DFT results

* fluorine-doped silicate glass (SiOF) with 7 at% F (Si₃₆F₈O₆₈ supercell), reaction Si-O + H2 → Si-H + H-O of one molecule with one Si-O bond, bond with min. E_TS among those tested: rev-vdW-DF2 on r2SCAN+rVV10 geometries (remark: barely checked against measurements; the glass is a bond-switching model; probably about 0.2 eV too low, to judge by coupled cluster on molecules) E_TS − E(lowest state of the molecule beside the bond) 2.08 eV
* α-cristobalite SiO2(101) with 4.9 Cl per nm², etch step (*O)3SiCl + HF(g) + H2O(g) → (*O)3SiF + HCl(g) + H2O(g) (HF replacing Cl, with H2O as the proton's relay), 1.63 nm² cell: HSE06-D3(BJ)//r2SCAN+rVV10 with a CCSD(T) cluster correction (remark: r2SCAN+rVV10 missed its lab check on barriers; a higher saddle may lie on the way) activation energy from the adsorbed state 0.99 eV, barrier height relative to the separated reactants 0.34 eV, transition-state energy relative to the adsorbed products 1.35 eV
* F on O's site in amorphous In-Ga-Zn oxide (In:Ga:Zn = 1:4:1), at an O site originally bonded to Ga at 1.81 Å, Ga at 1.93 Å, Ga at 1.94 Å, Fermi level at the conduction band minimum, against ½F2 and ½O2: HSE06 (relaxed in HSE06) (remark: a learned potential made the glass; not checked against measurements; one site in one model; the ion has left its site, so it's more like an interstitial near a neutral vacancy) formation energy in charge state -1 0.72 eV
* zinc- and niobium-codoped wurtzite GaN, with 16.7% and 8.33% of cation sites occupied, respectively, relaxed lattice parameters and positions (zero stress), one Ga₃₆Zn₈Nb₄N₄₈ SQS, no configurational averaging: r2SCAN meta-GGA (remark: the same calculation in r2SCAN+rVV10 missed its lab check) high-frequency dielectric constant perpendicular to the c axis 5.94, high-frequency dielectric constant parallel to the c axis 6.16
* Ge–H bond-breaking reaction of SiGe with HF in aqueous media (cluster model: GeH(SiH₃)F–H), 3 additional explicit water molecules, 1 M etchant, associative mechanism: DLPNO-CCSD(T)/CBS//B3LYP-D4 plus ωB97M-V/SMD solvation (remark: this method missed its lab check; the change with temperature is unreliable; ωB97M-V's barriers for Ge and SiGe are far above those from measured etch rates) decadic logarithm of the Eyring–Polanyi rate per bond in s⁻¹ at 80 °C with etchant at 1 mol dm⁻³ -10.1
* hydrogenated amorphous silicon carbonitride (SiCN:H) with 39% H (modelled as Si36N22C28H54), reaction Si-C + HBr → Si-Br + H-C of one molecule with one Si-C bond, at one 1.87 Å bond picked as typical, with the attacked Si bonded to 1 N and 3 C, and the leaving C to 2 H and 2 Si at angles of 105°, 113° and 117° to the bond: r2SCAN on r2SCAN+rVV10 geometries (remark: barely checked against measurements; the glass is a bond-switching model; other bonds change too; probably about 0.2 eV too low, to judge by coupled cluster on molecules; the highest of 2 saddles) energy of the activated complex relative to the free gas and the bare glass 2.26 eV, E_TS − E(lowest state of the molecule beside the bond) 2.44 eV
* gas-phase oxidative addition MoCp2 + SiH2Cl2 → Mo(SiH2Cl)Cp2Cl: ωB97X-D3(BJ) interatomic distance of the former Si–Cl bond in the product 2.77 Å, Mayer bond order of the broken Si-Cl bond in the product 0.14, length of the newly formed Mo–Si bond in the product 2.48 Å, MBO(Mo–Si) for the new bond in the product 0.80, length of the newly formed Mo–Cl bond in the product 2.46 Å, MBO(Mo–Cl) for the new bond in the product 0.83
* zinc-blende AlP in F-43m, Mo on Al's site: DD-RSH-CAM 0–0 transition energy for hole capture starting from charge state 0 1.53 eV, Franck–Condon relaxation energy on hole trapping by the 0 charge state 0.30 eV, ⟨ħω⟩ (h⁺ capture, initial q = 0) 41 meV, lower bound on the Huang–Rhys factor S for hole capture in charge state 0 7.2, classical activation energy for non-radiative capture of a hole by the defect with charge 0 1.28 eV, free-to-bound emission peak (radiative hole capture, initial q = 0) 1.23 eV
* single gas-phase pair of neutral Tc and La atoms, in the lowest electronic state located: scalar-relativistic r2SCAN excitation energy from the lowest to the next electron configuration found at 0.6 Å 0.44 eV, excitation energy from the lowest to the next electron configuration found at 0.7 Å 0.74 eV, excitation energy from the lowest to the next electron configuration found at 0.8 Å 0.21 eV, excitation energy from the lowest to the next electron configuration found at 0.9 Å 0.02 eV, excitation energy from the lowest to the next electron configuration found at 1.8 Å 0.36 eV, excitation energy from the lowest to the next electron configuration found at 2 Å 0.35 eV
* RbCu4S3 in P4/mmm, r2SCAN structure: r2SCAN + SOC ρλ along the a axis at constant λ 22.0 ×10⁻¹⁶ Ω m², ρλ along the c axis at constant λ 120 ×10⁻¹⁶ Ω m², resistivity times electron mean free path (same λ for all states, from the directional mean of the conductivity) 30.2 ×10⁻¹⁶ Ω m²
* pristine Ru(0001), Cl atom (bonded to W, and to 2 Ru of the surface; one of 2 alike) of intact adsorbed WCl5, at a coverage of 0.99/nm²: RPBE ΔSCF on r2SCAN+rVV10 geometries (remark: not checked against measurements; at best metastable, as a reacted form is lower) Cl 2p3/2 BE shift (after adding the work function of the surface without adsorbates, reference: Cl attached to H in HCl vapor) -3.51 eV
* dissociative electron capture by gaseous TiHCl₂ to give TiHCl + Cl⁻: r2SCAN-D4//ωB97X-D3(BJ) (remark: not checked against measurements) E_th (thermochemical, 0 K) 1.23 eV
* O-site F in amorphous In-Ga mixed oxide ([In]:[Ga] = 1:1), O site, pre-defect bonds 1.88/1.93 Å to Ga and 2.17 Å to In, E_F = E_C, vs. ½F₂ and ½O₂: HSE06 (relaxed in HSE06) (remark: a learned potential made the glass; not checked against measurements; one site in one model; includes a lasting rearrangement of the glass) formation energy in charge state +1 -1.09 eV, formation energy in charge state -1 1.09 eV
* elementary step Al(C₂H₅)I* + * → Al(C₂H₅)* + I* on Al₃Ti(110) with Al termination: RPBE//rev-vdW-DF2 (remark: this method puts whole depositions too far uphill) Δ_rE for separately adsorbed species 0.05 eV
* monoclinic zirconia, C_O, charge +2, spin 1, on the O site with 3 Zr at a mean 2.09 Å, about C1 symmetry, nucleus: Zr with 6 O at 2.09 to 2.26 Å and 1 C at 2.37 Å, 2.37 Å from the atom with the most spin: HSE06 hybrid DFT (remark: this charge is never the stable one; the ground state is unsure; the isotropic part is numerically unsure by about 3 MHz; the isotropic part lacks core polarization) a_iso(⁹¹Zr) -37.3 MHz
* GaN(0001), with three F for every four top Ga atoms, reaction Ga* + F* + HCl(g) → GaCl* + HF(g) at a top Ga atom (originally bonded to 3 N and 3 F), 1.40 nm² supercell: HSE06-D3(BJ)//r2SCAN+rVV10 (remark: not checked against measurements; the polar slab has an unscreened field) ligand uptake energy (negative = exothermic) -0.64 eV
* bare Cu(111) surface, HfCl4 adsorbed on a full inhibitor layer of CF3COOH (bound by CF3COOH → C2O2F3* + ½ H2; 6.1 per nm²), less one molecule per cell,, surface cell area 1.48 nm²: transition-state theory on optB88-vdW//r2SCAN+rVV10 (remark: not checked against measurements; it binds more strongly between the inhibitors; rates may be too high at low temperature; with estimated vibrations) k_B T² d ln k_des/dT for molecular desorption at 250 °C 0.68 eV, log10 of the rate coefficient for molecular desorption in s⁻¹ at 150 °C 8.3, log10 of the rate coefficient for molecular desorption in s⁻¹ at 250 °C 9.9, log10 of the rate coefficient for molecular desorption in s⁻¹ at 350 °C 10.9
* indium zinc oxide (amorphous, 1 In per 5 Zn), O atom (bonded to 4 Zn; 2.98 Å from the defect) at interstitial H (charge +1; as a hydroxyl; nearest metals Zn at 2.5 Å, Zn at 2.5 Å, Zn at 2.6 Å, Zn at 2.7 Å and Zn at 2.8 Å): r2SCAN meta-GGA (remark: such values missed their lab check; a learned potential made the glass; includes a lasting rearrangement of the glass; the sign means little, as η is near 1) C_Q (e²qQ/h) of ¹⁷O 1.85 MHz, η_Q 0.93
* silicon, Mn_Si, net magnetization 3 μB (q = 0), 4 μB (q = -1): r2SCAN meta-GGA (remark: may be a broken-symmetry spin state; this method missed its lab check) (0/−) defect level above the top of the valence band 0.52 eV, (0/−) defect level below the bottom of the conduction band 0.26 eV [experiment: Si (Fd-3m): defect level below the conduction band 0.43 eV (for Mn, acceptor, substitutional)]
* dissociative electron attachment to gas-phase Pt(CO)₂ producing Pt(CO)⁻ and CO: CCSD(T)//ωB97X-D3(BJ) (remark: not checked against measurements) E_th (thermochemical, 0 K) 0.80 eV
* the second intermediate in the aqueous cleavage of the Si-O bond of Si(OSiH3)3-OH (a cluster model of SiO2) by F⁻ with NH4⁺, 3 further explicit waters, etchant at 1 mol/L, its parts already together, associative path; at this point: adduct: ωB97M-V/SMD//B3LYP-D4 Wiberg index of the scissile Si–O bond to the leaving group 0.45, partial charge on the central Si from IAO population analysis 1.90 e, leaving O atom charge (IAO) -0.74 e, Si-F WBO (newly formed bond) 0.47
* hydroxylated α-Al2O3(0001), with 15.3 bridging OH per nm², band of the antisymmetric Mo-F stretch of F bonded to Mo (mixed with the bend of OH bonded to two Al; the lower in wavenumber of 2 such; one mode per cell) at the reacting site after the step O-H* + MoF6 → O-MoF5* + HF, 1.4 nm² cell: rev-vdW-DF2 (remark: the product may have lower forms) average length of the stretching bonds 1.895 Å
* clean Si-Co-Si trilayer-terminated CoSi₂(111), surface Si atom (bonded to 3 Co and 2 Si, and to F of the adsorbate; 0.2 Å below the adsorbate-free surface's top heavy atom) beside reacted SF4 (split into FS (on Co and Si) and 3 × F (on Si)), at a coverage of 0.91/nm²: r2SCAN ΔSCF on r2SCAN+rVV10 geometries (remark: its lab check passed, but had no case like this; other products may be lower) Si 2p3/2 core-level binding energy (CLBE, Fermi-level reference, aligned to one measured peak) 100.04 eV, Si 2p3/2 core-level shift with respect to the substrate line 0.65 eV, initial-state contribution to the substrate-referenced silicon 2p3/2 binding-energy shift 0.42 eV, screening component of the substrate-referenced silicon 2p3/2 binding-energy shift 0.23 eV
* elementary step SiF₂I₂* → SiF₂I* + I* over the silicon-terminated (021) facet of C49-phase TiSi₂ (axis convention a < c < b): rev-vdW-DF2 (remark: not checked against measurements; a pose with a barely broken bond is lower) Δ_rE for separately adsorbed species -1.44 eV